Er2O2(CN2) (space group P-3m1) by r²SCAN => average Bader charge of Er 2.18 e, average Bader charge of C 1.76 e, average Bader charge of O -1.40 e, average Bader charge of N -1.66 e
Co2Te3O7(SeO3) (space group Pnma) by r2SCAN+U => electron effective mass 1.50 m₀